Calculated properties

| crystal | case | theory | remark | mean electron affinity χ of the two faces, referenced to the bulk conduction band minimum [eV] |
|---|---|---|---|---|
| free-standing ZrO2 slab (parent phase: antipolar orthorhombic Pbca, orientation: (100), cation layers: 6) | indexed on a 10.1 × 5.3 × 5.1 Å cell, with 1 × (O replaced by 2 F) on each face per 27 Å² cell | HSE06 on r²SCAN+rVV10 geometries | not checked against measurements; the k-mesh can miss a band edge | 4.37 |
| m-HfO2 (-111) slab in vacuum (P21/c, 5 cation layers) | with 2 × (O replaced by NH) on each face per 44 Å² cell | r²SCAN+rVV10 | not checked against measurements; sensitive to the arrangement of H; the k-mesh can miss a band edge | 1.54 |
| t-Hf0.5Zr0.5O2 (110) slab in vacuum (P42/nmc, 8 cation layers) | indexed on a 3.6 × 3.6 × 5.2 Å cell, Hf and Zr in alternate planes, in-plane lattice relaxed, with areas as cut, bare | r²SCAN+rVV10 | not checked against measurements; the k-mesh can miss a band edge | 3.48 |